DFT results

Si: the Si(001) surface with 3 Ge added, structure 8adaba | PBEsol | E_rel (start = 0) -0.26 eV